freestanding AlN thin film with (10-10) orientation and 6 cation layers derived from the wurtzite structure (P63mc), 3×2 cell, bare, doped with 1 In for Al per 92 Å² cell, dopants in the second cation layer
functional: r²SCAN+rVV10
remark: not checked against measurements
mean effective coordination number of In: 3.9
mean bond length of In: 2.109 Å
mean Bader charge of In: 1.51 e
mean change in the bond vectors far from the dopants: 0.00 Å